{"formula": "Pb5S3SeTe", "sg": "No. 160", "case": "(11-20) facet, 8.6 Å thick film", "xc": "r²SCAN", "E_vac − E_VBM [eV]": 4.8}
{"formula": "GaAl4As4Sb", "sg": "Cm", "case": "neutral Al vacancy (site 2 of 4), 30-atom cell, from the pure elements", "xc": "GGA-PBE", "remark": "doubtful", "energy of formation [eV]": 3.2}
{"formula": "beta-MoB2", "sg": "No. 166", "case": "(11-20) facet, 6.0 Å thick film", "xc": "GGA-PBE", "electronic DOS in a window of about ±0.2 eV centered on the Fermi energy [states/eV per atom]": 0.462}
{"formula": "NiAl3", "sg": "No. 166", "case": "Cd at the Al position (3-fold site), with 16.7% cadmium", "xc": "r²SCAN", "electronic DOS in a window of about ±0.4 eV centered on the Fermi energy [states/eV per atom]": 0.399}
{"formula": "HfZrW3Ti3Si8", "sg": "Pmm2", "xc": "r²SCAN", "calculated band gap [eV]": 0.0}
{"formula": "SnSi5", "sg": "No. 44", "case": "(010) facet, slab thickness 5.9 Å, H-passivated", "xc": "GGA-PBEsol", "conduction band minimum below the vacuum level [eV]": 3.3}
{"formula": "BiCuSeO", "sg": "No. 129", "case": "(100) facet, 7.9 Å thick film", "xc": "GGA-PBE", "conduction band minimum below the vacuum level [eV]": 3.8}
{"formula": "NbMo", "sg": "No. 65", "xc": "PET-OMat-S (machine-learned potential)", "mean atomic volume [Å³/atom]": 17}